Simulation summary

As measured, AlN (phase not stated) has an electron affinity of 1.9 eV (clean surface, approximate). the cubic AlN(001) surface (Fm-3m) (4.0 Å thick film) was studied in DFT-PBEsol, where its electron affinity equals 1.98 eV.